First-principles data

formula; case; method; remark; result
α-cristobalite SiO2(101) with 4.9 single silanols per nm²; "band of the O-H stretch of hydrogen-bonded OH bonded to Si (the lower in wavenumber of 2 such; one mode per cell) at the reacting site after the step O-H* + Hf(MeCp)2Me(OMe) → O-Hf(MeCp)2(OMe)* + CH4, 1.6 nm² cell"; r2SCAN+rVV10; the product may have lower forms; "average length of the stretching bonds 0.978 angstrom; longitudinal interatomic force constant (Cartesian IFC) of the bond 42.2 eV/Å²; HB length (H...O) 1.93 angstrom"
(001) face of silicon (2×1 structure, rest of the surface covered with H); "band of the Si-Si stretch of SiH3 bonded to Si (mixed with the motion of the slab's own bonds; one mode per cell) at the reacting site after the step Si2H6(g) → SiH3* + SiH3* (at the two atoms of one dimer (bare Si and bare Ge)), A_cell = 2.4 nm²"; rev-vdW-DF2; the product may have lower forms; average length of the stretching bonds 2.358 angstrom